Simulation summary

ZrAl3 [I4/mmm], cleavage on the (110) plane, D023 structure, a cut that shares one atomic plane's atoms between the two sides, with Al outermost on both sides by DFT (r2SCAN) (remark: not checked against measurements; r2SCAN probably overstates the clean faces' magnetism; this cut was chosen for its relaxed work, and a flat one may break fewer bonds) → rigid decohesion energy (sum over both surfaces, no relaxation) 3.82 J m-2, peak tensile stress in unrelaxed cleavage 24.4 GPa, crack opening at the maximum of the traction–separation curve 0.66 Å, unrelaxed cleavage energy per broken bond 0.48 eV
monoclinic Ga2O3 [C2/m], mode I cleavage on (101), β-gallia-type structure, axes b < c < a, β = 104°, a corrugated cut whose sides interlock by 1.27 Å, with Ga outermost on both sides by PBEsol on rescaled r2SCAN geometries (remark: not checked against measurements; this cut was chosen for its relaxed work, and a flat one may break fewer bonds) → rigid decohesion energy (sum over both surfaces, no relaxation) 5.28 J m-2, σ_max of the rigid traction–separation curve (estimated at the r²SCAN peak position) 42.2 GPa
cubic MgAl2O4 [Fd-3m], mode I cleavage on (100), spinel structure, cut between atomic planes 0.90 Å apart, with O outermost on one side and Mg on the other by DFT (r2SCAN) (remark: not checked against measurements; may depend on the slab's thickness) → rigid decohesion energy (sum over both surfaces, no relaxation) 5.74 J m-2, unrelaxed cleavage energy per broken bond 1.95 eV